Simulation summary

Q: What does r²SCAN+rVV10 give for Ag2PbThBr8 (P-1)?
A: The size of the Th NMR quadrupolar coupling C_Q is 1188 MHz and the maximum thorium nuclear quadrupole resonance (NQR) frequency is 326 MHz.

Q: What does r2SCAN meta-GGA give for Y2Au4InGa3 (P-4m2)?
A: The maximum ρλ over the transport axes is 14.8 ×10⁻¹⁶ Ω m².